crystal; space group; case; functional; mean outward shift of the defect site's first shell of neighbours [Å]; largest shift of a host atom [Å]
MgHf4S8; C2/m, #12; neutral missing Hf atom (site 1 of 2), 26-atom cell; r²SCAN; 0.025; 0.186
HfSn2GeO8; Immm, #71; neutral Ge on the Sn site, 24-atom cell; r²SCAN; -0.099; 0.125